Calculated properties

With DFT-r2SCAN, we obtain for Pt2HfSi (Cmcm) a mean interband ε2 from 800 to 2500 nm of 11. Calculations on Mg4Pd15Bi (P4/mmm) with DFT-r2SCAN yield a mean interband ε2 from 800 to 2500 nm of 44. Calculations on V2CoPtH (P4/mmm) with DFT-r2SCAN yield a mean interband ε2 from 800 to 2500 nm of 46. Calculations on Sc2RuZn4 (P4/nmm) with DFT-r2SCAN yield a mean interband ε2 from 800 to 2500 nm of 31.